Calculated properties

formula & space group & theory & D(E) averaged from about 0.4 eV below to about 0.4 eV above E_F [states/eV per atom] \\
\hline
TiIr2Ga & P4/mmm, No. 123 & optB88-vdW & 0.580 \\